Computed values

## 3C-SiC (F-43m) with O on 6.25% of the Si sites (3.0×10²¹ cm⁻³), periodic array of neutral dopants, at the undoped r2SCAN lattice, site symmetry mm2, no spin-orbit coupling
HSE06 on r²SCAN geometries results
remark: not checked against measurements
computed center of gravity of the majority-spin in-gap impurity band relative to the valence-band maximum: 0.46 eV
computed offset from the valence band maximum to the bottom of the majority-spin in-gap dopant band: 0.31 eV
computed energy from the top of the valence band to the top of the majority-spin impurity band within the bandgap: 0.61 eV
degree of filling of the spin-majority impurity band in the forbidden gap: 100 %
O character of the majority-spin in-gap impurity band: 18 %
in-gap IB weight on the NN atoms of O (majority spin, ↑): 45 %